Calculated properties

[r2SCAN+U+rVV10] VTl₆Br₈ (Fm3̄m): formation energy relative to the convex hull = 61 meV atom⁻¹, ρ_calc = 5.74 g cm⁻³, formation energy E_f calculated with spin–orbit coupling (SOC) = -0.879 eV per atom
[r2SCAN+rVV10] GdCeO₂I₂ (P4mm): formation energy relative to the convex hull = 8 meV atom⁻¹, E_coh per atom = 5.86 eV per atom, ρ_calc = 6.49 g cm⁻³, formation energy E_f calculated with spin–orbit coupling (SOC) = -2.976 eV per atom